{"compound": "Si3H8* + I* → SiH3SiH2SiH2* + HI* on Mo3Si(110) (Si termination, precovered with 5.9 I per nm²)", "system": "supercell area of 1.35 nm²", "method": "harmonic transition-state theory on rev-vdW-DF2", "remark": "this method missed its lab check on clean surfaces' barriers; the layer rearranges into a higher form than its reference, and a lower one may exist", "log10 of the backward rate constant in s⁻¹ (300 °C, per site at unit coverages)": -1.5}
{"compound": "ZrO2:Gd (Pca2₁, 12.5% cation-site substitution, 3.12% of O sites vacant for charge balance)", "system": "on a (001) polar-phase template at 0% epitaxial strain, in its own energetically favored orientation, one Zr28Gd4O62 quasirandom configuration", "method": "LDA", "remark": "not checked against measurements", "shortest edge of the pseudocubic cell [Å]": 5.064, "middle edge of the pseudocubic cell [Å]": 5.115, "longest edge of the pseudocubic cell [Å]": 5.228}
{"compound": "monoclinic zirconium(IV) oxide", "space_group": "P21/c", "system": "substitutional lanthanum impurity at the zirconium site paired with a substitutional fluorine impurity at the oxygen site (LaZr–FO), charge +1, spin 1/2, on the O site with 3 Zr at a mean 2.09 Å, about C1 symmetry, nucleus: Zr with 7 O at 2.03 to 2.47 Å, 2.06 Å from the atom with the most spin", "method": "PBEsol on HSE06 geometries", "remark": "a lower, rearranged state exists; the isotropic part lacks core polarization", "axial ⁹¹Zr hyperfine coupling b (A∥ = a + 2b) [MHz]": 0.62}
{"compound": "thermal ALD of W on W(110) using WOCl4 followed by AlH3(N(CH3)3)", "system": "doses: 10 Pa for 2 s then 100 Pa for 10 s, with 5 s purges", "method": "a mean-field microkinetic model on RPBE//rev-vdW-DF2 (worse than guessing on published processes)", "remark": "this model missed its lab check; some by-products' volatility is assumed; saturation is unsure, as dense layers rebuild the surface; the cycles deposit an excess of the co-reactant's metal, off the film's composition; the co-reactant alone keeps depositing its own metal", "net W growth per cycle (200 °C) [atoms/nm²]": 1.4, "net W growth per cycle (300 °C) [atoms/nm²]": 12}
{"compound": "Ti-doped tetragonal Hf0.5Zr0.5O2 (P42/nmc) with 12.5% of the cation sites substituted", "system": "on a (111) polar-phase template at -2% epitaxial strain, in its own energetically favored orientation, one Hf14Zr14Ti4O64 quasirandom configuration", "method": "LDA", "remark": "the same calculation in r2SCAN+rVV10 missed its lab check; the tetragonal cell is distorted, and is tetragonal only on average", "energy relative to the polar Pca21 film [meV per formula unit]": -1.2}
{"compound": "cubic nickel disilicide", "space_group": "Fm-3m", "system": "fluorite structure, uniaxial tension along [100], all other stress components relaxed", "method": "r²SCAN", "strain energy (at 1% tensile strain) [meV/atom]": 0.4, "strain energy (at 2.5% tensile strain) [meV/atom]": 2.2, "strain energy (at 5% tensile strain) [meV/atom]": 9.0, "strain energy (at 7.5% tensile strain) [meV/atom]": 20.3, "strain energy (at 10% tensile strain) [meV/atom]": 36.7, "strain energy (at 12.5% tensile strain) [meV/atom]": 57.2}
{"compound": "aqueous-phase [Ni(NH3)3(H2O)3]3+", "system": "octahedrally coordinated, doublet spin state", "method": "ωB97M-V/SMD//B3LYP-D4 with no outer waters", "HOMO energy [eV]": -11.842, "LUMO energy (may be a diffuse state) [eV]": -2.761, "continuum solvation energy [kJ/mol]": -1926.4, "dipole moment (about the center of mass) [D]": 3.39}
{"compound": "Si0.5Ge0.5(100)-(2×1), with one Cl on each dimer atom", "system": "surface Si atom (bonded to Cl and 2 Ge, and to N of the adsorbate; 1.9 Å below the adsorbate-free surface's top heavy atom) beside reacted NF3 (split into FN (on Ge and Si), F (on Si) and F (on Ge)), coverage 0.82 per nm²", "method": "HSE06 ΔSCF on r2SCAN+rVV10 geometries", "remark": "one random arrangement of the alloy; other products may be lower", "core-level Si 2p3/2 binding energy (from the vacuum level of the adsorbate-free surface, calibrated to one measured line) [eV]": 106.58, "core-level Si 2p3/2 binding-energy shift (relative to the substrate's own line) [eV]": 1.14}
{"compound": "Ni2Si", "space_group": "Pnma", "system": "B trapped at a vacancy of Si, B next to 9 Ni, including the vacancy's formation, B taken from B2H6 with release of H2, removed Si referred to the pure element", "method": "r2SCAN+rVV10 on rescaled r2SCAN geometries", "remark": "not checked against measurements", "solution energy (without zero-point energy) [eV]": 1.32, "solution energy (with zero-point energy from r2SCAN) [eV]": 0.95}
{"compound": "Cu diffusion along the coincidence interface of Rh(111) with Si-terminated 3C-SiC(111)", "system": "matched at 4:3 surface cells, rotated by 30°, SiC strained by 0.7% and 0.7%", "method": "GGA-PBEsol", "remark": "the same calculation in r2SCAN missed its lab check; an idealized interface; may depend on the cell's width", "activation energy in the easiest direction minus the bulk's [eV]": -0.51, "activation energy in the easiest direction minus the bulk's, plus the segregation energy [eV]": -0.71}
{"compound": "amorphous oxide of In and Ga in the atomic ratio 2:1", "system": "In atom (bonded to 5 O at 2.06 to 2.22 Å), pristine, quenched model 5", "method": "HSE06 on r2SCAN geometries", "remark": "such values missed their lab check, which had only other elements; a learned potential made the glass", "quadrupole coupling C_Q of ¹¹⁵In [MHz]": 168}
{"compound": "hexagonal niobium(III) nitride", "space_group": "P-6m2", "system": "sodium interstitial migration", "method": "RPBE on r2SCAN geometries", "remark": "not checked against measurements", "migration barrier (along [001]) [eV]": 2.04, "migration barrier (in all three dimensions) [eV]": 2.49, "solution energy at the highest saddle (against bulk Na) [eV]": 12.06}
{"compound": "product complex for the gas-phase ligand-exchange reaction Pt(CH3)Cl(CO)2 + Al(CH3)3 → Pt(CH3)2(CO)2 + Al(CH3)2Cl", "system": "spin-zero state", "method": "ωB97X-D3(BJ)", "Pt-Cl distance (bond that the reaction breaks) [Å]": 3.56, "Pt-Cl Mayer bond order (bond that the reaction breaks)": 0.04, "Al-C distance (bond that the reaction breaks) [Å]": 3.50, "Al-C Mayer bond order (bond that the reaction breaks)": 0.03, "Pt-C distance (bond that the reaction forms) [Å]": 2.07, "Pt-C Mayer bond order (bond that the reaction forms)": 0.92}
{"compound": "a-InGaZnO (In:Ga:Zn = 5:1:3)", "system": "O atom (bonded to 2 In and 2 Zn; 3.46 Å from the defect) at an O vacancy (charge +2; the missing O was bonded to 2 In and 1 Ga; nearest metals In at 1.4 Å, In at 2.5 Å, Zn at 2.9 Å, Ga at 3.0 Å and Zn at 3.3 Å)", "method": "r²SCAN", "remark": "not checked against measurements; a learned potential made the glass; includes a lasting rearrangement of the glass; without the cell's charged background, about 0.2 eV higher per unit of positive charge; with the core hole its sign may differ", "initial-state O 1s binding-energy shift (relative to its element's mean in the defect-free film) [eV]": -0.18, "initial-state O 1s binding-energy shift (relative to the same atom without the defect) [eV]": -0.12}
{"compound": "orthorhombic Ru2Si", "space_group": "Pnma", "system": "off-center N on the Si site", "method": "r²SCAN", "remark": "not checked against measurements", "formation energy relative to that of N's most stable site (extreme Ru-rich limit, where a native defect costs no energy) [eV]": 0.13, "formation energy relative to that of N's most stable site (extreme Si-rich limit, where a native defect costs no energy) [eV]": 1.51, "formation energy relative to that of N's most stable site (chemical potentials midway between their two extremes) [eV]": 0.82}
{"compound": "amorphous form of In2O3", "system": "In atom (bonded to 5 O; to 6 O without the defect; 2.89 Å from the defect) at an O vacancy holding two H (charge +2; as one H on metal and a hydroxyl; the missing O was bonded to 3 In; nearest metals In at 2.2 Å, In at 2.3 Å, In at 2.4 Å, In at 3.2 Å and In at 3.2 Å)", "method": "LAK on r2SCAN geometries", "remark": "such values missed their lab check, which had only other elements; a learned potential made the glass", "quadrupole coupling C_Q of ¹¹⁵In [MHz]": -329}
{"compound": "bare wurtzite ZnO(10-10)", "system": "reaction SiH2Cl2 → SiH2Cl* + Cl* (dissociative adsorption), cell area 1.34 nm²", "method": "r2SCAN+rVV10", "remark": "not checked against measurements; includes a rearrangement of the surface", "adsorption energy before reaction (negative if bound) [eV]": -2.72}
{"compound": "reaction ZrCp2Cl2* + H* → ZrCpCl2* + CpH* on Si-terminated ZrSi2(021) (axes c < a < b)", "method": "r2SCAN+rVV10//rev-vdW-DF2", "remark": "the same calculation in rev-vdW-DF2 missed its lab check; the barrier may be far too high, as the path may not begin at the reactant's lowest pose; DFT didn't follow the whole path", "activation barrier from the separately adsorbed reactants [eV]": 1.65}
{"compound": "the aqueous cleavage of the Al-N bond of Al(OH)F(H2O)-NHAl(OH)2(H2O) (a cluster model of AlN) by F⁻", "system": "3 further explicit waters, etchant at 1 mol/L, a path on which the metal first binds the new group", "method": "LC-ωPBE-D3(BJ)/SMD//B3LYP-D4", "remark": "this method missed its lab check; the metal has fewer neighbors than in many solids, so may react far more easily than its film; the metal may hold too few waters; ωB97M-V's barriers on metals are below measured ones; forms with a further bridge, which can be much lower, were left out", "Gibbs energy barrier at 25 °C (largest rise from the reactants or any minimum reached first) [kJ/mol]": 49.0, "log10 of the Eyring rate per bond in s⁻¹ (25 °C, 1 mol/L of etchant)": 4.2}
{"compound": "amorphous Ga2O3", "system": "Ga atom (bonded to 4 O at 1.82 to 1.87 Å) (the higher in coupling of 2 such), defect-free, quenched sample 5", "method": "HSE06 on r2SCAN geometries", "remark": "such values missed their lab check; a learned potential made the glass", "quadrupole coupling C_Q of ⁷¹Ga [MHz]": 26.5}
{"compound": "a-InGaZnO4 slab with a surface OH concentration of 6.9 per nm²", "system": "reaction O-H* + GaEt3 → O-GaEt2* + C2H6 (first ligand exchange), cell area 1.16 nm²", "method": "HSE06-D3(BJ)//r2SCAN+rVV10", "remark": "one patch of a glass that a learned potential made", "calculated gap of the thin slab with its surface states (before the step) [eV]": 3.00, "highest occupied level of the slab (before the step, relative to vacuum) [eV]": -6.69, "lowest unoccupied level of the slab (before the step, relative to vacuum) [eV]": -3.68, "calculated gap of the thin slab with its surface states (at the transition state) [eV]": 2.85, "calculated gap of the thin slab with its surface states (after the step, with any gaseous product gone) [eV]": 2.63, "highest occupied level of the slab (after the step, with any gaseous product gone, relative to vacuum) [eV]": -6.44}
{"compound": "extra O atom at an interstitial site near the amorphous HfO2/amorphous InGa3Zn2O8 interface", "system": "interface 1, 2.5 Å into a-HfO2, bonds to 2 Hf + 1 O (q = +2) and to 3 Hf + 1 Zn (q = -2)", "method": "r²SCAN", "remark": "one site in one model; one charge is only metastable; the glass itself may hold the carrier; the defect moves or rebonds away from this site; the same calculation in HSE06 missed its lab check", "transition level above valence band of amorphous InGa3Zn2O8 (+1/0) [eV]": 0.36}
{"compound": "Hf(NMe2)4 adsorbed on Pt(111), with a quarter layer of O in fcc hollows (2×2)", "system": "adsorbed as the whole molecule, 0.94 per square nanometre", "method": "rev-vdW-DF2", "remark": "not checked against measurements; partly dissociated, with a bond stretched by over 18%; at best metastable, as a reacted form is lower in r2SCAN+rVV10; a bond of the surface opens", "adsorption energy (negative if bound) [eV]": -2.68}
{"compound": "an O vacancy near the interface of amorphous La2O3 on amorphous SiO2", "system": "5.9 Å into the amorphous SiO2 from interface 1, total charge 0, reaction: Si-Si + H2 → Si-H + H-Si", "method": "HISS + transition-state theory with a kT/h prefactor", "remark": "one path at one site in one model; not checked against measurements", "log10 of the zero-point-corrected forward rate per second (at 125 °C)": -14.5, "log10 of the zero-point-corrected forward rate per second (at 400 °C)": -3.1, "log10 of the zero-point-corrected reverse rate per second (at 125 °C)": -21.3, "log10 of the zero-point-corrected reverse rate per second (at 400 °C)": -7.1}
{"compound": "gas-phase HF activation by Ru(CO)4 through oxidative addition to yield RuHF(CO)4", "method": "ωB97M-V//ωB97X-D3(BJ)", "remark": "this method missed its lab check on transition metals' reaction enthalpies", "reaction enthalpy at 298 K [kJ/mol]": -79.5, "Gibbs energy of reaction at 100 °C and 1 bar [kJ/mol]": -26.8, "Gibbs energy of reaction at 200 °C and 1 bar [kJ/mol]": -12.7, "Gibbs energy of reaction at 300 °C and 1 bar [kJ/mol]": 1.5, "Gibbs energy of reaction at 400 °C and 1 bar [kJ/mol]": 15.5}
{"compound": "H_i in the interface region of HfO2 on In-terminated InAs(001)", "system": "6.2 Å into the InAs from interface 1, the upper cation-terminated (001) face of InAs against HfO2, bonded to 1 As at charge +1, bonded to 1 In at charge -1", "method": "HISS", "remark": "one site in one model; shallow levels aren't counted", "stable charge across the gap of InAs [e]": 1}
{"compound": "H/4H-SiC(0001) at a coverage of one H on every surface Si site", "system": "etch step (*C)3Si• + FNO(g) → (*C)3SiF + NO(g) (the dangling bond taking F from FNO), cell area 0.98 nm²", "method": "rev-vdW-DF2//r2SCAN+rVV10", "remark": "not checked against measurements; on the hexagonally stacked one of this polytype's two terraces", "reaction energy (from the separated reactants to the separated products) [eV]": -3.34, "desorption energy of the gaseous product [eV]": 0.10}
{"compound": "interstitial Ir in amorphous Ta3N5", "system": "E_F = E_g/2 above the VBM", "method": "HSE06 on r2SCAN geometries", "remark": "not checked against measurements; a learned potential made the glass", "most stable charge state [e]": 3}
{"compound": "C-type scandium sesquioxide", "system": "substitutional nitrogen impurity at the oxygen site paired with a substitutional magnesium impurity at the scandium site (NO–MgSc), most stable geometry for each charge state", "method": "r²SCAN", "remark": "the supercell may bias an open shell's anisotropy; not checked against measurements", "slope of the formation energy with tensile biaxial strain in the (001) plane (charge +2, Fermi level at the valence band top, minimum over orientations) [meV/%]": -99, "slope of the formation energy with tensile biaxial strain in the (001) plane (charge +2, Fermi level at the valence band top, maximum over orientations) [meV/%]": 0, "slope of the formation energy with tensile strain under uniaxial stress along [110] (charge +2, Fermi level at the valence band top, minimum over orientations) [meV/%]": -46, "slope of the formation energy with tensile strain under uniaxial stress along [110] (charge +2, Fermi level at the valence band top, maximum over orientations) [meV/%]": 43}
{"compound": "oxygen vacancy with incorporated nitrogen near the interface between amorphous ZrO2 and the amorphous SiO2 beneath it", "system": "d_int = 0.3 Å (in a-ZrO2, from interface #1)", "method": "r²SCAN", "remark": "one site in one model; a lower structure may be missing; not checked against measurements", "passivation reaction energy (negative if exothermic) exchanging atoms with N2 molecules (Fermi level at mid-gap of amorphous ZrO2) [eV]": -0.20, "passivation reaction energy (negative if exothermic) from NH3, releasing 3/2 H2 (Fermi level at mid-gap of amorphous ZrO2) [eV]": 0.79}
{"compound": "beta-trisilicon tetranitride", "space_group": "P63/m", "system": "nitrogen-site vacancy paired with a substitutional titanium impurity at the silicon site (VN–TiSi), N site in a shell of 3 Si, mean radius 1.74 Å, charge states -2 and -3 with net moments of 1 μB and 2 μB respectively", "method": "r²SCAN", "remark": "the spin is unsure; such barriers missed their lab check, and real ones can be far lower", "classical capture barrier from the configuration-coordinate curves (electron capture at charge -2) [eV]": 0.12, "Marcus capture barrier (electron capture at charge -2) [eV]": 0.12}
{"compound": "B1 magnesium monoxide", "system": "substitutional nickel impurity at the magnesium site (NiMg), charge 0, spin 1, about Oh symmetry, nucleus: O with 5 Mg at 2.10 Å and 1 Ni at 2.11 Å, 2.11 Å from the atom with the most spin, mean of 6 alike", "method": "HSE", "principal ¹⁷O hyperfine value (smallest in size) [MHz]": -12.9, "principal ¹⁷O hyperfine value (middle in size) [MHz]": -12.9, "principal ¹⁷O hyperfine value (largest in size) [MHz]": -27.4, "core-polarization part of the isotropic ¹⁷O hyperfine coupling [MHz]": 3.00}